Calculations on Nb₂PbLi₂O₇ (I4/mmm) with GW (G0W0 from r²SCAN) yield a calculated E_g of 2.95 eV.